Calculated properties

Sc3HfC2Se2 [P3m1] by r²SCAN -> interband ε2 (3 eV) 9.6, interband ε2 (5 eV) 9.9